Calculated properties

formula; space group; system; functional; remark; result
nickel orthovanadate; Cmce, #64; Li_{V}, 1 out of 4; SOGGA; doubtful: the moment doesn't fit the electron count, so bands are partly filled on this k-mesh; calculated HOMO-LUMO energy gap ΔEHL 0.000 eV
Rb2MoO2S2; C2/c; Nb substituting for Mo, 1 in 4; SCAN0; -; "calculated HOMO-LUMO energy gap ΔEHL 2.505 eV; total spin magnetic moment of the cell 1 Bohr magnetons; largest atomic spin magnetic moment 0.334 Bohr magnetons"
magnesium boron nitride; P4/mmm, #123; Fe_{B}, 1 out of 8; r²SCAN; -; calculated HOMO-LUMO energy gap ΔEHL 0.000 eV
AlIn₃As₂Sb₂; Cm, #8; Ge_{Sb} (site 1 of 4), 1 out of 8; GGA-PBEsol; -; calculated HOMO-LUMO energy gap ΔEHL 0.000 eV
In₇P₄As₂Sb; Cm, #8; N_{P} (site 3 of 4), 1 out of 12; HSE; -; calculated HOMO-LUMO energy gap ΔEHL 0.000 eV
CaSrGe; P4/nmm, #129; Y_{Ca}, 1 out of 8; mTASK; -; calculated HOMO-LUMO energy gap ΔEHL 0.000 eV
Li2O; Pnma; Fe substituting for Li (3-fold site), 1 in 16; LDA+U; -; calculated HOMO-LUMO energy gap ΔEHL 1.619 eV
In4AlP2As3; P1; neutral Al-on-As antisite (next to 2 Al and 2 In), 30-atom cell; AM05; -; calculated HOMO-LUMO energy gap ΔEHL 0.000 eV
HfPdSi; Pnma; neutral Pd-on-Hf antisite, 24-atom cell; GGA-PBEsol; -; calculated HOMO-LUMO energy gap ΔEHL 0.000 eV
layered hexagonal MoMgN₂; -; Y_{Mg}, 1 out of 8; HSE; -; calculated HOMO-LUMO energy gap ΔEHL 0.000 eV
In₇PAs₆; P1, #1; Si_{As} (site 2 of 6), 1 out of 12; GGA-PBEsol; -; calculated HOMO-LUMO energy gap ΔEHL 0.000 eV
LFP; Cmcm, #63; Cu_{Fe}, 1 out of 4; GGA-PBEsol; -; calculated HOMO-LUMO energy gap ΔEHL 0.000 eV
Ga₃In₂P₂Sb₃; Cm, #8; Sn_{In} (next to 2 P and 2 Sb), 1 out of 6; r2SCAN+D3(BJ); -; calculated HOMO-LUMO energy gap ΔEHL 0.000 eV
ZrHf₃O₈; Pm, #6; N_{O} (site 2 of 8), 1 out of 16; HSE; -; "calculated HOMO-LUMO energy gap ΔEHL 2.434 eV; total spin magnetic moment of the cell 1 Bohr magnetons; largest atomic spin magnetic moment 0.735 Bohr magnetons"
Sb₂STe₂; Cm, #8; P_{S} (3-fold site), 1 out of 6; EV93; -; calculated HOMO-LUMO energy gap ΔEHL 0.000 eV
Pb8Se3Te5; P2/m; Sb substituting for Te (site 1 of 3), 1 in 10; DFT-LDA; -; calculated HOMO-LUMO energy gap ΔEHL 0.000 eV